Computed values

Formula	Case	Functional	Remark	Eb (energy cost of separating the pair) for Sn_{Hf}²⁻ + Ta_{Hf}⁻ → (Sn_{Hf}-Ta_{Hf})³⁻ [eV]
m-hafnia	(Sn_{Hf}–Ta_{Hf}) defect complex	DFT (r2SCAN)	some electrons of Sn_Hf–Ta_Hf(-3) may be the host's own	-0.19